Computed values

PET-OMat-S (machine-learned potential) run on SrLa2HfO6 (space group R3), neutral Sr vacancy, 40-atom cell, from the pure elements finished: energy of formation = 7.8 eV
DFT-LDA run on Zr2Sn3S10 (space group P-3m1), neutral S-on-Sn antisite (site 2 of 2), 45-atom cell, from the pure elements (remark: doubtful: it includes the strain energy of another functional's geometry) finished: energy of formation = 2.4 eV
optPBE-vdW run on PdCs₂H₂ (space group I4/mmm), V_H⁰ center, 25-atom cell, from the pure elements (remark: doubtful: it includes the strain energy of another functional's geometry) finished: energy of formation = 1.4 eV
r²SCAN+D3(BJ)-ATM run on CaMg6VO8 (space group P4/mmm), neutral V-on-Mg antisite (site 2 of 3), 32-atom cell, from the pure elements finished: energy of formation = 1.7 eV
r²SCAN+SOC run on TiHf₃N₄ (space group P4/mmm), V_Hf⁰ center (site 2 of 2), 32-atom cell, from the pure elements finished: energy of formation = 1.8 eV
r2SCAN meta-GGA run on Ta2VRu5 (space group Pbam), neutral V vacancy, 32-atom cell, from the pure elements finished: energy of formation = 3.6 eV
DFT-LDA run on Ga6P2As3Sb (space group Pmm2), neutral P interstitial, 24-atom cell, from the pure elements (remark: doubtful: it includes the strain energy of another functional's geometry) finished: energy of formation = 2.6 eV
DFT (PBEsol) run on Al₆WNb (space group C2/m), V_Al⁰ center (next to 8 Al, 2 Nb and 2 W), 24-atom cell, from the pure elements finished: energy of formation = 0.9 eV
DFT (PBEsol) run on Ta8Nb5 (space group P-1), neutral Ta vacancy (site 3 of 4), 26-atom cell, Ta-rich finished: energy of formation = 3.3 eV
SOGGA run on AlY₄S₃ (space group Cmmm), V_Y⁰ center (next to 2 Al and 4 S), 32-atom cell, from the pure elements (remark: doubtful: it includes the strain energy of another functional's geometry) finished: energy of formation = 2.7 eV
PET-OMat-S (machine-learned potential) run on CsLiMnTe2 (space group I-4m2), neutral Mn vacancy, 45-atom cell, from the pure elements (remark: not the ground state) finished: energy of formation = 0.8 eV
MACE-MPA-0 (machine-learned potential) run on Al₅GaP₃Sb₃ (space group Pmm2), V_Al⁰ center (next to 4 P), 24-atom cell, from the pure elements finished: energy of formation = 3.2 eV
r2SCAN meta-GGA run on CaSb₃ (space group C2/m), Oᵢ⁰ center, 32-atom cell, Sb-rich (remark: doubtful: the cells may differ in a second way, such as a distortion that only some of them made, so their differences needn't come from the stated change) finished: energy of formation = -3.0 eV
HSE06 hybrid DFT run on Al₅Co₆Ta (space group Cmmm), V_Co⁰ center (8-fold site), 36-atom cell, from the pure elements (remark: doubtful: it includes the strain energy of another functional's geometry) finished: energy of formation = 1.5 eV
OFR2 run on YTaCo4B4 (space group P4/mmm), neutral B vacancy (5-fold site), 40-atom cell, from the pure elements (remark: doubtful: it includes the strain energy of another functional's geometry) finished: energy of formation = 3.2 eV
HSE06 hybrid DFT run on Pb₄SSeTe₂ (space group Pm), V_Pb⁰ center (next to 1 S), 32-atom cell, from the pure elements (remark: doubtful: it includes the strain energy of another functional's geometry) finished: energy of formation = 1.9 eV
r2SCAN meta-GGA run on SrCu2Al3 (space group Cmcm), neutral Cu vacancy, 24-atom cell, from the pure elements finished: energy of formation = 1.6 eV
PET-OMat-S (machine-learned potential) run on Al₉Y₂La (space group C2/m), V_Al⁰ center (site 3 of 3), 36-atom cell, from the pure elements finished: energy of formation = 1.2 eV
r2SCAN meta-GGA run on In₁₂AgMg₃ (space group P4/mmm), V_Mg⁰ center (site 1 of 2), 32-atom cell, from the pure elements finished: energy of formation = 0.3 eV
PET-OMat-S (machine-learned potential) run on MoTa₃Si₂ (space group Fmm2), V_Ta⁰ center (next to 3 Mo, 4 Si and 8 Ta), 36-atom cell, from the pure elements finished: energy of formation = 3.5 eV
HSE06+D3(BJ) run on MoWS₃Se (space group Imm2), V_W⁰ center, 24-atom cell, from the pure elements (remark: doubtful: it includes the strain energy of another functional's geometry) finished: energy of formation = 6.1 eV
DFT (PBEsol) run on Al₅P₂Sb₃ (space group I-4m2), Al_Sb⁰ center (site 2 of 2), 50-atom cell, from the pure elements finished: energy of formation = 2.6 eV
r²SCAN+rVV10 run on Re₂SeTe₃ (space group P-1), Seᵢ⁰ center, 36-atom cell, from the pure elements finished: energy of formation = 1.8 eV
DFT (PBEsol) run on Co₃Ru₃WTi (space group P-4m2), Ru_Ti⁰ center, 32-atom cell, from the pure elements finished: energy of formation = 1.7 eV